First-principles data

Compound & Symmetry & System & Theory & Result \\
\hline
monoclinic CoF3 & #15 & transition: Néel & r2SCAN+U linear response & mean-field Néel temperature by linear response 478 K; magnon bandwidth by linear response 67 meV; magnon speed by linear response 22.7 km/s \\
LiMnP & Pnma & transition: Néel & r2SCAN linear response & mean-field Néel temperature by linear response 975 K \\
orthorhombic CsYMnSe3 & #63 & - & r2SCAN linear response, mean field & mean-field Néel temperature by linear response 221 K \\
monoclinic Fe2O(PO4) & #15 & transition: Néel & PBE+U linear response, mean field & mean-field Néel temperature by linear response 456 K \\
barium monoferrite (BaFe2S4) & #87 & - & r2SCAN linear response, mean field & mean-field Néel temperature by linear response 2170 K \\
tetragonal RbFeO2 & #122 & transition: Néel & r2SCAN linear response, mean field & mean-field Néel temperature by linear response 1664 K \\
tetragonal Ba3FeOsO7 & #107 & transition: Néel & r2SCAN linear response, mean field & mean-field Néel temperature by linear response 783 K \\
orthorhombic NiMnSe2 & #51 & transition: Néel & PBE+U linear response, mean field & mean-field Néel temperature by linear response 547 K \\
BaCrRuH6 & Cc & transition: Néel & r2SCAN linear response, mean field & mean-field Néel temperature by linear response 136 K \\
SrLaCuCoO5 & P4mm & - & r2SCAN linear response, mean field & mean-field Néel temperature by linear response 893 K \\
orthorhombic BaFe2OSe2 & #59 & - & r2SCAN linear response, mean field & mean-field Néel temperature by linear response 747 K \\
orthorhombic BaCoOS & #63 & - & r2SCAN linear response, mean field & mean-field Néel temperature by linear response 428 K \\
rhombohedral MgNiTc2O6 & #146 & transition: Néel & r2SCAN linear response & mean-field Néel temperature by linear response 706 K; Curie-Weiss temperature by linear response -859 K; magnon bandwidth by linear response 185 meV; magnon speed by linear response 48.0 km/s \\
α-Sr2VO4 & - & transition: Néel & r2SCAN linear response, mean field & mean-field Néel temperature by linear response 248 K \\
SrTcO3 & Pm-3m & - & r2SCAN linear response, mean field & mean-field Néel temperature by linear response 1216 K \\
CsPdF3 & Pm-3m & transition: Néel & r2SCAN linear response, mean field & mean-field Néel temperature by linear response 990 K \\